First-principles data

crystal; system; theory; remark; indium-115 quadrupolar coupling C_Q [MHz]
amorphous InGaZnO4 (cooled at 270 K/ps); "In atom (bonded to 5 O and 1 H; to 6 O without the defect; 2.06 Å from the defect) at an O vacancy holding one H (charge -1; as H on metal; the missing O was bonded to 2 In and 2 Zn; nearest metals Zn at 1.8 Å, In at 2.1 Å, Zn at 2.1 Å, In at 2.4 Å and Ga at 3.3 Å)"; LAK on r2SCAN geometries; "such values missed their lab check, which had only other elements; a learned potential made the glass; it may ionize in a larger cell; metals trap two of the electrons, and in HSE06 such forms are almost never as stable as charge +1"; 267